We ran r2SCAN+D3(BJ)-ATM on Sr₃Cd₂P₄(010) surface (C2/m) (d_slab = 4.3 Å) and found that its surface energy is 0.9 J/m2.
We ran BEEF-vdW on RuPdGa₂(110) surface (Fm3̄m) (d_slab = 8.5 Å) and found that its density of states within about 0.2 eV of the Fermi level is 0.497 states/eV per atom.